Calculated properties

When tetragonal CrPt5 (P4/mmm) is calculated with r²SCAN, the lowest optical phonon at the zone centre (negative if imaginary) is 51.54 cm⁻¹.